With LDA, we obtain for a (110)-oriented slab of Cs₂LiFeCl₆ (about 14 Å thick) (remark: not the ground state) a net magnetic moment μ of 0.5 μ_B/atom.